Calculated properties

formula & space group & case & method & shortest Cl-Nb distance [Å] & shortest Cl-N distance [Å] & distance of Cl from the nearest ideal Nb site [Å] \\
\hline
Nb$_4$N$_3$ & #139 & Cl at an interstitial site, ground-state configuration, Cl adjacent to 6 Nb and 12 N & r²SCAN & 2.51 & 3.05 & 2.07 \\